{"formula": "Ca4Bi2O", "sg": "P21/m, monoclinic", "xc": "r2SCAN+rVV10", "computed direct band gap [eV]": 0.52, "computed band gap including spin-orbit coupling [eV]": 0.15}
{"formula": "Bi2GaTaO7", "sg": "Imma, orthorhombic", "xc": "r2SCAN+SOC", "energy separation of the spin-split valence bands [meV]": 0.00, "valence-band spin-splitting strength αv [eV Å]": 0.00, "conduction-band spin splitting [meV]": 0.00, "spin-splitting parameter α of the conduction band [eV Å]": 0.00}
{"formula": "HfZrV2As2", "sg": "I4mm", "xc": "r2SCAN", "4s orbital population per As atom (occupied states)": 1.5, "As 4s-band center vs. EF (occupied states) [eV]": -12.60, "4p orbital population per As atom (occupied states)": 3.8, "As 4p-band center vs. EF (occupied states) [eV]": -4.78}
{"formula": "Mg3HfZn4", "sg": "I4/mmm, tetragonal", "xc": "r2SCAN", "L*": 81, "a*": 0.00, "CIE 1976 b* coordinate": 2, "chroma C*": 2}